First-principles data

Within r2SCAN, Ti$_{2}$Ba$_{2}$Te$_{5}$ (P2/c) is found to have a density of 5.35 g/cm³, an energy above competing phases of 60 meV/atom, a cohesive energy of 4.11 eV/atom and a states at Fermi level of 0.25 per eV per atom.
Within r2SCAN, AgNiSr (Pnma) is found to have a net moment of 0.0 μB per atom.